- VGaO4 (space group #216): PBEsol+U (remark: doubtful) effective mass of electrons 6.22 m_e
- CaH4S2Br2 (space group #12): HSE06 mass density 2.103 g/cm³, average nearest-neighbor distance ⟨dNN⟩ 1.806 Å, lattice parameter a 8.713 Å, unit cell dimension b 11.73 Å, cell length c 4.195 Å, ∠(a, c) of the conventional cell 99.28 °
- AuTa4 (space group #87), +2% (110) biaxial strain, out-of-plane dimension fixed: PBEsol (remark: without LO-TO splitting) highest Γ-point phonon frequency 171 1/cm
- MoGe (space group #198): vdW-DF-cx average volume per atom 15 Å³/atom